## TiOBr, 2D sheet
DFT (LDA) results
work function: 5.08 eV